Calculated properties

DFT (r2SCAN) gives ZnNi3Y2 (P63/mmc, No. 194) an average volume of yttrium atoms by Bader partitioning of 15.0 Å^3, an average volume of nickel atoms by Bader partitioning of 16.6 Å^3 and an average volume of zinc atoms by Bader partitioning of 15.5 Å^3.
r2SCAN+U gives orthorhombic CrYO3 an average volume of yttrium atoms by Bader partitioning of 11.9 Å^3, an average volume of chromium atoms by Bader partitioning of 7.5 Å^3 and an average volume of oxygen atoms by Bader partitioning of 11.8 Å^3.
DFT (r2SCAN) gives MnMoNb2 (Fm-3m, No. 225) an average volume of niobium atoms by Bader partitioning of 15.0 Å^3, an average volume of molybdenum atoms by Bader partitioning of 18.2 Å^3 and an average volume of manganese atoms by Bader partitioning of 14.6 Å^3.
DFT (r2SCAN) predicts that LaAuZn2Ge (I4mm) has an average volume of lanthanum atoms by Bader partitioning of 22.4 Å^3, an average volume of gold atoms by Bader partitioning of 25.8 Å^3, an average volume of zinc atoms by Bader partitioning of 15.4 Å^3 and an average volume of germanium atoms by Bader partitioning of 22.0 Å^3.
DFT (r2SCAN) gives Mn2Sc3Si3 (Cmcm, No. 63) an average volume of scandium atoms by Bader partitioning of 11.7 Å^3, an average volume of manganese atoms by Bader partitioning of 15.5 Å^3 and an average volume of silicon atoms by Bader partitioning of 23.1 Å^3.
r2SCAN+rVV10 gives LiNa5Br6 (C2/m, No. 12) an average volume of sodium atoms by Bader partitioning of 9.3 Å^3, an average volume of lithium atoms by Bader partitioning of 4.2 Å^3 and an average volume of bromine atoms by Bader partitioning of 41.0 Å^3.
DFT (r2SCAN) gives Sc6GeSi2S3 (C2/m, No. 12) an average volume of scandium atoms by Bader partitioning of 11.1 Å^3, an average volume of germanium atoms by Bader partitioning of 29.1 Å^3, an average volume of silicon atoms by Bader partitioning of 28.9 Å^3 and an average volume of sulfur atoms by Bader partitioning of 26.0 Å^3.
DFT (r2SCAN) gives Al6Au3La2 (P-62m, No. 189) an average volume of lanthanum atoms by Bader partitioning of 22.3 Å^3, an average volume of gold atoms by Bader partitioning of 35.5 Å^3 and an average volume of aluminum atoms by Bader partitioning of 13.5 Å^3.
DFT (r2SCAN) gives AuPd14Zr (P4/mmm, No. 123) an average volume of zirconium atoms by Bader partitioning of 12.1 Å^3, an average volume of palladium atoms by Bader partitioning of 15.5 Å^3 and an average volume of gold atoms by Bader partitioning of 17.0 Å^3.
DFT (r2SCAN) predicts that InPtAu2 (P4/mmm, No. 123) has an average volume of gold atoms by Bader partitioning of 18.3 Å^3, an average volume of platinum atoms by Bader partitioning of 19.0 Å^3 and an average volume of indium atoms by Bader partitioning of 14.3 Å^3.
r2SCAN+U gives MgNiAu2O6 (C2/c) an average volume of magnesium atoms by Bader partitioning of 4.8 Å^3, an average volume of nickel atoms by Bader partitioning of 8.7 Å^3, an average volume of gold atoms by Bader partitioning of 16.1 Å^3 and an average volume of oxygen atoms by Bader partitioning of 11.8 Å^3.
DFT (r2SCAN) predicts that Na5PS4Cl2 (Amm2, No. 38) has an average volume of sodium atoms by Bader partitioning of 10.0 Å^3, an average volume of phosphorus atoms by Bader partitioning of 10.5 Å^3, an average volume of sulfur atoms by Bader partitioning of 36.5 Å^3 and an average volume of chlorine atoms by Bader partitioning of 36.9 Å^3.
r2SCAN+U predicts that Sr2CrCO3F5 (P21/c, No. 14) has an average volume of strontium atoms by Bader partitioning of 16.6 Å^3, an average volume of chromium atoms by Bader partitioning of 7.4 Å^3, an average volume of carbon atoms by Bader partitioning of 3.2 Å^3, an average volume of oxygen atoms by Bader partitioning of 15.1 Å^3 and an average volume of fluorine atoms by Bader partitioning of 14.1 Å^3.
r2SCAN+rVV10 predicts that C8H10Cd2N4O10S (P-1, No. 2) has an average volume of cadmium atoms by Bader partitioning of 14.9 Å^3, an average volume of carbon atoms by Bader partitioning of 8.4 Å^3, an average volume of oxygen atoms by Bader partitioning of 16.9 Å^3, an average volume of nitrogen atoms by Bader partitioning of 14.0 Å^3, an average volume of hydrogen atoms by Bader partitioning of 3.7 Å^3 and an average volume of sulfur atoms by Bader partitioning of 3.5 Å^3.
r2SCAN+rVV10 gives Sr3InAs3 (Cmce) an average volume of strontium atoms by Bader partitioning of 21.1 Å^3, an average volume of indium atoms by Bader partitioning of 20.5 Å^3 and an average volume of arsenic atoms by Bader partitioning of 42.6 Å^3.
DFT (r2SCAN) predicts that InAu2Y2 (P4/mbm, No. 127) has an average volume of yttrium atoms by Bader partitioning of 15.6 Å^3, an average volume of gold atoms by Bader partitioning of 28.6 Å^3 and an average volume of indium atoms by Bader partitioning of 28.6 Å^3.
DFT (r2SCAN) predicts that FeSi-type MnSi has an average volume of manganese atoms by Bader partitioning of 10.7 Å^3 and an average volume of silicon atoms by Bader partitioning of 12.9 Å^3.
DFT (r2SCAN) predicts that Ga2RhRuLa (I-4m2, No. 119) has an average volume of lanthanum atoms by Bader partitioning of 21.2 Å^3, an average volume of ruthenium atoms by Bader partitioning of 20.6 Å^3, an average volume of rhodium atoms by Bader partitioning of 20.3 Å^3 and an average volume of gallium atoms by Bader partitioning of 15.9 Å^3.
DFT (r2SCAN) gives SnPd2LaSb (P4/nmm, No. 129) an average volume of lanthanum atoms by Bader partitioning of 23.7 Å^3, an average volume of palladium atoms by Bader partitioning of 22.1 Å^3, an average volume of tin atoms by Bader partitioning of 23.0 Å^3 and an average volume of antimony atoms by Bader partitioning of 24.2 Å^3.
DFT (r2SCAN) predicts that Cu3Pt4Ti2 (C2/m, No. 12) has an average volume of titanium atoms by Bader partitioning of 8.9 Å^3, an average volume of platinum atoms by Bader partitioning of 18.5 Å^3 and an average volume of copper atoms by Bader partitioning of 11.4 Å^3.
DFT (r2SCAN) gives AlHfSi (Cmcm, No. 63) an average volume of hafnium atoms by Bader partitioning of 14.8 Å^3, an average volume of aluminum atoms by Bader partitioning of 9.8 Å^3 and an average volume of silicon atoms by Bader partitioning of 24.6 Å^3.
DFT (r2SCAN) predicts that Fe2UGe2 (I4/mmm, No. 139) has an average volume of uranium atoms by Bader partitioning of 21.2 Å^3, an average volume of iron atoms by Bader partitioning of 13.4 Å^3 and an average volume of germanium atoms by Bader partitioning of 18.5 Å^3.
DFT (r2SCAN) predicts that SrCa2Pd (Pnma) has an average volume of strontium atoms by Bader partitioning of 27.0 Å^3, an average volume of calcium atoms by Bader partitioning of 25.4 Å^3 and an average volume of palladium atoms by Bader partitioning of 57.6 Å^3.
DFT (r2SCAN) predicts that ZnIrNi2 (Cmmm, No. 65) has an average volume of nickel atoms by Bader partitioning of 10.7 Å^3, an average volume of iridium atoms by Bader partitioning of 16.3 Å^3 and an average volume of zinc atoms by Bader partitioning of 10.6 Å^3.
r2SCAN+U gives MnSrO3 (C2221, No. 20) an average volume of strontium atoms by Bader partitioning of 15.7 Å^3, an average volume of manganese atoms by Bader partitioning of 6.5 Å^3 and an average volume of oxygen atoms by Bader partitioning of 12.1 Å^3.
DFT (r2SCAN) predicts that Ba2RhGa7 (P-4m2) has an average volume of barium atoms by Bader partitioning of 25.6 Å^3, an average volume of rhodium atoms by Bader partitioning of 22.9 Å^3 and an average volume of gallium atoms by Bader partitioning of 20.5 Å^3.
r2SCAN+rVV10 predicts that MgLaTlBr6 (P-31c, No. 163) has an average volume of thallium atoms by Bader partitioning of 33.0 Å^3, an average volume of lanthanum atoms by Bader partitioning of 21.9 Å^3, an average volume of magnesium atoms by Bader partitioning of 6.0 Å^3 and an average volume of bromine atoms by Bader partitioning of 41.5 Å^3.
r2SCAN+U predicts that V2CaRb3F9 (P-3m1, No. 164) has an average volume of rubidium atoms by Bader partitioning of 23.6 Å^3, an average volume of calcium atoms by Bader partitioning of 11.1 Å^3, an average volume of vanadium atoms by Bader partitioning of 10.2 Å^3 and an average volume of fluorine atoms by Bader partitioning of 14.6 Å^3.
DFT (r2SCAN) gives Ag6MgCa (Pmm2, No. 25) an average volume of calcium atoms by Bader partitioning of 12.8 Å^3, an average volume of magnesium atoms by Bader partitioning of 6.4 Å^3 and an average volume of silver atoms by Bader partitioning of 22.0 Å^3.
DFT (r2SCAN) predicts that ZnAu6Sb (C2/m, No. 12) has an average volume of gold atoms by Bader partitioning of 19.5 Å^3, an average volume of zinc atoms by Bader partitioning of 11.9 Å^3 and an average volume of antimony atoms by Bader partitioning of 19.3 Å^3.
r2SCAN+rVV10 predicts that OsCl2F2 (Cmmm, No. 65) has an average volume of osmium atoms by Bader partitioning of 13.2 Å^3, an average volume of chlorine atoms by Bader partitioning of 22.7 Å^3 and an average volume of fluorine atoms by Bader partitioning of 14.3 Å^3.
DFT (r2SCAN) gives TiGaSr2O6 (Fm-3m, No. 225) an average volume of strontium atoms by Bader partitioning of 15.5 Å^3, an average volume of gallium atoms by Bader partitioning of 6.6 Å^3, an average volume of titanium atoms by Bader partitioning of 6.6 Å^3 and an average volume of oxygen atoms by Bader partitioning of 12.5 Å^3.